First-principles data

1. Ga4As3P (P-43m): PBE bulk modulus B_0 65 GPa
2. monoclinic PtPdTe2Se2 (Pm, no. 6), nanosheet, layer count 1: PBE+D3(BJ) theoretical bandgap 0.44 eV
3. monoclinic InGa2Al3As6 (Pm, no. 6), Pb atom occupying a Ga lattice site (site 1 of 2), on 1 of 4 sublattice sites: RPBE+D3 theoretical electronic gap between occupied and empty levels 0.000 eV
4. trigonal Ga2AlAs2Sb (P3m1, no. 156), (11-20) face, film thickness 6.3 Å: PBE+D3(BJ) theoretical bandgap 0.26 eV
5. Heusler VCo2Si, (110) face, film thickness 4.0 Å: PBE mean NN distance 2.317 Å, z_max − z_min of the slab's atomic positions 2.019 Å, shortest interatomic distance d_min 2.289 Å
6. monoclinic SbVSe4 (P2/m, no. 10), nanosheet, layer count 1: PBE+D3(BJ) cleavage energy E_cl 0.50 J m-2
7. MnP-type iridium monosilicide, (001) face, film thickness 12.6 Å: revPBE (remark: doubtful: it includes the strain energy of another functional's geometry) specific surface energy 2.14 J m-2
8. NiCu2Al3, (10-10) surface slab, ≈7-Å-thick layer, film plane {211} in the underlying cubic frame, outermost Al exchanged for Sn: PBEsol theoretical bandgap 0.00 eV
9. cubic Ca2HfGeO6 (Fm-3m, no. 225): MACE-MPA-0 (machine-learned potential) mean atomic volume 12.2 Å^3/atom
10. hexagonal TaWN2 (P-6m2, no. 187), (11-20) face, film thickness 7.3 Å: PBE specific surface energy 2.12 J m-2
11. tetragonal Co2HfSi2 (I4/mmm, no. 139), (100) face, film thickness 3.7 Å: PBE work function φ 4.68 eV
12. B1 yttrium nitride: PBE (remark: doubtful: the gap is so narrow that the bands may be inverted) directionally averaged hole effective mass (harmonic mean) 0.376 m_e
13. tetragonal Pb3STe2 (I4/mmm, no. 139), (100) face, film thickness 8.9 Å: PBE ionization potential 4.67 eV
14. monoclinic Sn4HfGe3N8 (Pm, no. 6): optB88-vdW theoretical bandgap 1.24 eV
15. magnesium metasilicate, (100) surface slab, around 10 Å in thickness, indices relative to the ordered structure's axes: PBE CBM depth below vacuum 3.24 eV
16. rhombohedral RhCo (R-3m, no. 166): PBE+D2 net spin moment 1.13 μB per atom